First-principles data

[rev-vdW-DF2] saturated AlN(10-10) with one Al–NH2 bond per topmost Al and one N–H bond per topmost N, band of the antisymmetric N-H stretch of weakly hydrogen-bonded NH2 bonded to Al and Hf (one mode per cell) at the reacting site after the step N-H* + Hf(NMe2)4 → N-Hf(NMe2)3* + HNMe2, cell area 0.9 nm² (remark: the product may have lower forms): avg. bond length (stretching bonds) = 1.033 Å
[HSE06 hybrid DFT] polar orthorhombic (Pca21) HfO2 with La on 6.25% of the cation sites, Ce on 3.12% of the cation sites and compensating vacancies on 1.56% of the O sites, stress-free, one quasi-random Hf29La2CeO63 cell: average clamped static dielectric constant = 22.7, clamped static relative permittivity along a (long axis) = 19.9, static dielectric constant along b at fixed strain = 23.9, polar-axis (c) static dielectric constant, strain-clamped = 24.4
[ωB97X-D3(BJ)] gaseous SiCpF3, name: (cyclopentadienyl)trifluorosilane: maximum F–Si–F valence angle = 108 °
[HSE06-D3(BJ)//r2SCAN+rVV10] bulk crystalline MgO (Fm-3m), etch reaction MgO(s) + 2 HCl(g) + 2 NH3(g) → MgCl2(NH3)2(g) + H2O(g) (remark: only r2SCAN+rVV10 has a lab check's verdict): overall reaction energy, normalised to the number of atoms removed = -0.74 eV
[r2SCAN meta-GGA] a-GaZnO (Ga:Zn = 1:2), O atom (bonded to 1 Ga and 3 Zn; to 4 Zn without the defect; 2.72 Å from the defect) at interstitial H (charge -1; as H on metal; nearest metals Zn at 1.6 Å, Zn at 1.8 Å, Zn at 2.8 Å, Zn at 3.2 Å and Ga at 3.3 Å) (remark: such values missed their lab check; a learned potential made the glass; usually not the lowest form at this charge; includes a lasting rearrangement of the glass): NQCC C_Q for ¹⁷O = 2.44 MHz, EFG tensor asymmetry = 0.48
[r2SCAN-D4//ωB97X-D3(BJ)] the gas-phase protolysis TiBr4 + HI → TiBr3I + HBr (remark: the same calculation in ωB97M-V missed its lab check on transition metals' reaction enthalpies): 298 K reaction enthalpy = 10.9 kJ/mol
[PBE0-D3(BJ)/SMD//B3LYP-D4] Ti–N bond breaking by HF(aq) aided by H3O⁺(aq) at an oxidized titanium nitride surface (cluster model: Ti(OH)3-NHTi(OH)3), pathway with the new ligand coordinating to the metal first, 3 additional explicit waters, preformed etchant complex at 1 mol/L (remark: this method missed its lab check; includes the metal's uptake of water; the metal may hold too few waters; forms with a further bridge, which can be much lower, were left out): relative Gibbs energy of the pre-reactive complex (25 °C, separated reactants as zero) = -47.4 kJ/mol, G(TS1) − G(separated reactants) for Ti–F formation at 25 °C = -28.7 kJ/mol, ΔG(INT) relative to isolated reactants (bond unbroken, new metal-bound group other than H₂O, T = 25 °C) = -73.0 kJ/mol, G_rel(TS2) at 25 °C (Ti–N bond rupture, isolated reactants = 0) = -54.3 kJ/mol, Gibbs free energy of the product complex relative to the separated reactants at 25 °C = -135.3 kJ/mol
[r2SCAN+rVV10] polar o-phase Hf0.5Zr0.5O2 (Pca2_1) doped with Sc on 6.25% of cation sites, with 1.56% of the O sites vacant for charge compensation and a further 3.12% vacant uncompensated, unstressed, disorder represented by a single Hf15Zr15Sc2O61 quasirandom cell: mean net Bader charge of Sc = 2.11 e, mean net Bader charge of Hf = 2.66 e, mean net Bader charge of Zr = 2.59 e, mean net Bader charge of O = -1.36 e
[r2SCAN+rVV10] clean Mo(110) surface, reaction MoCp2H2 → C10H11Mo* + H* (by C-H scission; MoCp2H2 = bis(cyclopentadienyl)dihydridomolybdenum), 1.12 nm² supercell (remark: this method missed its lab check on barriers; the adsorbed molecule has a nearly broken bond): Ea from the adsorbed state = 0.50 eV
[r2SCAN meta-GGA] tetragonal HfO2:Ce (P42/nmc, Ce at 12.5% of cations), unstressed, disorder represented by a single Hf28Ce4O64 quasirandom cell (remark: the same calculation in r2SCAN+rVV10 missed its lab check; the tetragonal cell is distorted, and is tetragonal only on average): energy relative to the polar o-phase (Pca2_1) = 42.5 meV per formula unit
[r2SCAN+rVV10] lone copper adatom at an A step on Cu(111) whose edge has nickel in every second site (remark: the added element's arrangement is assumed): energy change on moving from the terrace to the foot of the step = -0.766 eV
[PBEsol ΔSCF on r2SCAN+rVV10 geometries] bare amorphous InGaZnO4, Cl atom (bonded to Zn, and to Zn of the surface) of intact adsorbed ZnCl2, coverage 0.86 per nm² (remark: not checked against measurements; one small patch, and a learned potential made the glass): Cl 2p3/2 core-level shift with respect to Zn-bound Cl in gaseous ZnCl2 = -1.08 eV
[HSE06 ΔSCF] 4H-SiC with SiO2 films on its polar faces, Si atom (bonded to 3 O at 1.62 to 1.64 Å and 1 C at 1.87 Å; 3.2 Å from the defect's centre; 1.2 Å into the amorphous SiO2 from the interface at the C face (000-1) of 4H-SiC) at interstitial H (charge 0; spin moment 1 μB; 0.3 Å into the amorphous SiO2 from the interface at the C face (000-1) of 4H-SiC) in a stack (remark: atoms' shifts narrowly missed their lab check; one small model of the interface; the mean of any spin-split line; the frozen core made Si's shifts 12% too large in test molecules): EB(Si 2p, with defect) − EB(Si 2p, same atom without defect) = 0.03 eV
[TASK on r2SCAN geometries] InGaZnO4 (R3m) with Ti on 6.25% of the Zn sites (7.7×10²⁰ cm⁻³), crystal with Ga and Zn in separate layers, periodic array of neutral dopants, at the undoped r2SCAN lattice, no spin-orbit coupling (remark: not checked against measurements): doped-to-undoped band velocity ratio at the Fermi surface, corrected for supercell band folding = 0.84, spectral weight retained by the unfolded band at EF = 71 %, Ti contribution to the band at the Fermi level = 16 %, site-projected band weight at the Fermi surface (replaced atom, before doping) = 0.5 %
[r2SCAN on r2SCAN+rVV10 geometries] clean Ru(0001) surface, surface Ru atom (bonded to H and 9 Ru; level with the adsorbate-free surface's top heavy atom; one of 2 alike) beside reacted B2H6 (split into B2H5 (on Ru) and H (on Ru)), adsorbate coverage of 0.99 per nm² (remark: other products may be lower): ground-state q_Bader(Ru) = 0.03 e, final-state partial charge on Ru from Bader analysis, including the charge of the core hole = -0.25 e
[r2SCAN meta-GGA] +2 charge state of a peroxide created by self-trapping of holes in a-In-Zn-O (In-to-Zn ratio of 1 to 1), averaged over VBM sites (remark: a learned potential made the glass; not checked against measurements, and a related check on crystals missed): (+2/0) defect level below the bottom of the conduction band = 1.01 eV, (+2/0) defect level above the top of the valence band = -0.11 eV
[r2SCAN+rVV10] Y,Ce-codoped t-HfO2 (P42/nmc) with 12.5% Y and 6.25% Ce on the cation sublattice and 3.12% of O sites vacant for charge compensation, unstressed, disorder represented by a single Hf26Y4Ce2O62 quasirandom cell (remark: the tetragonal cell is distorted, and is tetragonal only on average): effective coordination number (ECN) of Y = 7.3, d_mean(Y), bond length = 2.307 Å, effective coordination number (ECN) of Hf = 6.6, d_mean(Hf), bond length = 2.135 Å, effective coordination number (ECN) of Ce = 7.7, d_mean(Ce), bond length = 2.319 Å
[ωB97X-D3(BJ)] gaseous ZnMe(NHMe)⁺, doublet, cation of: methyl(methylamido)zinc: zero point energy (ZPE) = 2.407 eV
[rev-vdW-DF2] gaseous V2F6O2 in the saturated vapor over solid VOF3, layer structure, SG P21/c, 4 f.u./primitive cell (remark: this method missed its lab check on differences between like compounds; melting and decomposition are ignored; the volume may be wrong, to judge by measurements; this functional's sublimation energies depend on the pseudopotentials): yi at T_sat(1 Torr) = 8.7e-11
[optB88-vdW//rev-vdW-DF2] the reaction TaBr* + H* → Ta* + HBr* on N-terminated ε-TaN(10-11) (remark: this method puts whole depositions too far uphill): ΔrE for separately adsorbed species = 3.17 eV
[ωB97M-V/SMD//B3LYP-D4 with no outer waters] [MoO4]²⁻ + C2H2O4 ⇌ [MoO3(C2O4)]²⁻ + H2O in water, ligand, in any protonation state: oxalate (remark: not checked against measurements, and ωB97M-V/SMD's mean absolute error on binding constants is 8.1 log units): base-10 logarithm of the equilibrium constant at 25 °C = 13.4, standard molar Gibbs energy of reaction at 25 °C = -76.7 kJ/mol
[ωB97M-V/SMD//B3LYP-D4] the third intermediate in the aqueous cleavage of the Si-O bond of Si(OSi(OH)3)(OH)2-OSi(OH)3 (a cluster model of SiO2) by HF with H3O⁺, 3 further explicit waters, etchant at 1 mol/L, its parts already together, associative path; at this point: adduct: Wiberg bond index of the Si–O bond to the leaving group = 0.30, IAO atomic charge at the Si centre = 1.95 e, leaving-oxygen IAO charge = -0.85 e, Wiberg bond order of the new Si–F bond = 0.55
[r2SCAN+rVV10] w-Al0.83Sc0.17N with mutually compensating cation and nitrogen vacancies (2.08% and 2.08% of the respective sublattices), stress-free, one Al39Sc8N47 SQS, most favourable unconstrained ferroelectric reversal path identified in a cell of 48 f.u.: volume per cation at the transition state = 22.28 Å^3, (c/a)_TS = 1.580, calculated E_gap (at the transition state) = 1.49 eV
[r2SCAN on HSE06 geometries] quartz (silicon dioxide) (P3_221), Mg_Si-N_O pair, charge 0, spin 1/2, about C1 symmetry, nucleus: O with 1 Si at 1.56 Å and 1 Mg at 1.85 Å, 2.85 Å from the atom with the most spin: quadrupolar coupling constant χ of oxygen-17 = -2.16 MHz, Voronoi spin population of the atom = 0.021 electrons